CaVGe3 (P63/mmc), (10-10) surface, 21.3 Å film | r2SCAN+D3(BJ)-ATM | work function 4.14 eV
(110)-oriented ScNbRuRh surface (F4̄3m, #216), 13.4-Å-thick slab | vdW-DF-cx | work function 4.33 eV
(001)-oriented Ag₆Al surface (I4/mmm, #139), 13.5-Å-thick slab | r²SCAN | work function 4.09 eV
(100)-oriented SrRuIrGa₂ surface (I4̄m2, #119), 10.6-Å-thick slab | PBEsol | work function 3.94 eV
(100)-oriented MgCu₅ surface (C2/m, #12), 15.5-Å-thick slab | r2SCAN+D3(BJ)-ATM | work function 4.39 eV
CuSn₂, (001)-oriented slab, about 12 Å thick, with indium in place of the outermost tin | r²SCAN | work function 4.32 eV
(110)-oriented Ir₄Pt₅ surface (I4/mmm, #139), 11.7-Å-thick slab | PBEsol | work function 5.74 eV
(112̄0)-oriented RhAl₃ surface (P6₃/mmc, #194), 8.5-Å-thick slab | MS0 | work function 4.51 eV
(110)-oriented PdAuSn surface (I4mm, #107), 15.0-Å-thick slab | LDA | work function 4.98 eV
HfMoN2 (Pnma), (100) surface, 10.9 Å film | BLYP | work function 3.73 eV
(001)-oriented TaW₃Si₈ surface (C2/m, #12), 4.0-Å-thick slab | PBEsol | work function 4.46 eV
(110)-oriented La₂IrPd surface (Fm3̄m, #225), 10.1-Å-thick slab | LDA | work function 2.93 eV